DFT results

compound & symmetry & functional & intrinsic (phonon-limited) resistivity along the easy transport direction at 300 K [μΩ-cm] & electrical resistivity anisotropy ratio (max/min) & r2SCAN electron-phonon resistivity at 77 K in the Ziman approximation [μΩ-cm] & phonon-limited temperature coefficient of resistivity α (r2SCAN, 300 K) [% per K] & τ_Drude (300 K, r2SCAN) [fs] & unscreened plasma frequency ωp from the r²SCAN functional [eV] \\
\hline
Sc2TlC & R-3m & r2SCAN meta-GGA & 11.28 & 14.20 & 3.34 & 0.355 & 23.0 & 3.61 \\